DFT results

low-density amorphous InGaZnO4 (5.24 g/cm³), Zn atom (bonded to 4 O at 1.85 to 2.16 Å), non-defective cell, melt-quench realization 7 / r2SCAN with semicore states (remark: such values missed their lab check; a learned potential made the glass; the sign means little, as η is near 1) / ⁶⁷Zn quadrupole coupling constant (C_Q) 28.4 MHz
amorphous InGaZnO_x (In/Ga/Zn molar ratio 1/3/6), Zn atom (bonded to 4 O; to 5 O without the defect; 3.15 Å from the defect) at interstitial H (charge -1; as a hydroxyl; nearest metals Zn at 2.5 Å, Zn at 2.6 Å, Zn at 2.7 Å, Ga at 2.8 Å and Ga at 2.8 Å) / r²SCAN (remark: such values missed their lab check; a learned potential made the glass; metals trap two of the electrons, and in HSE06 such forms are almost never as stable as charge +1) / ⁶⁷Zn quadrupole coupling constant (C_Q) -16.1 MHz / EFG asymmetry parameter η 0.50